{"compound": "ordered Ta0.5Nb0.5Au", "space_group": "Cmm2, orthorhombic", "method": "optB88-vdW", "remark": "doubtful: it includes the strain energy of another functional's geometry", "formation energy per atom [eV/atom]": -0.09}
{"compound": "ZrNb2CN2", "space_group": "P-3m1", "method": "LDA", "remark": "doubtful: it includes the strain energy of another functional's geometry", "formation energy per atom [eV/atom]": -1.35}
{"compound": "SnGePt2O8", "space_group": "Immm", "method": "AM05", "formation energy per atom [eV/atom]": -0.99}
{"compound": "Ba2Au4ZnGe3", "space_group": "P-4m2, tetragonal", "method": "PBEsol", "formation energy per atom [eV/atom]": -0.55}
{"compound": "SiGe4C3", "space_group": "I-42m, tetragonal", "method": "PET-OMAD-S+D3(BJ) (machine-learned potential)", "formation energy per atom [eV/atom]": 0.45}
{"compound": "LiBi", "space_group": "P4/mmm", "method": "PET-MAD-S 1.6 (machine-learned potential)", "formation energy per atom [eV/atom]": -0.41}
{"compound": "CaAsP2", "space_group": "P-1, triclinic", "method": "r²SCAN+D3(BJ)", "remark": "doubtful: it includes the strain energy of another functional's geometry", "formation energy per atom [eV/atom]": -0.70}
{"compound": "cubic zirconium pyrovanadate", "space_group": "Pa-3, cubic", "method": "PBEsol", "formation energy per atom [eV/atom]": -2.73}